Simulation summary

Compound & System & Method & Remark & C_Q (e²qQ/h) of ¹¹⁵In [MHz] \\
\hline
amorphous phase of In-Ga-Zn-O with 4:1:1 cation stoichiometry & In atom (bonded to 5 O; 3.84 Å from the defect) at an O vacancy (charge +2; the missing O was bonded to 1 In, 1 Ga and 2 Zn; nearest metals In at 2.3 Å, Zn at 2.4 Å, Zn at 2.5 Å, Ga at 3.1 Å and Zn at 3.2 Å) & LAK on r²SCAN geometries & such values missed their lab check, which had only other elements; a learned potential made the glass; includes a lasting rearrangement of the glass & 87 \\
InGaZnO4 (amorphous, low density, 5.53 g/cm³) & In atom (bonded to 4 O; to 6 O without the defect; 2.31 Å from the defect) at an O vacancy holding one H (charge -1; as H on metal; the missing O was bonded to 3 In and 1 Ga; nearest metals Zn at 1.4 Å, In at 1.8 Å, In at 2.3 Å, Ga at 3.0 Å and Ga at 3.5 Å) & LAK on r²SCAN geometries & such values missed their lab check, which had only other elements; a learned potential made the glass; metals trap two of the electrons, and in HSE06 such forms are almost never as stable as charge +1; includes a lasting rearrangement of the glass & -173 \\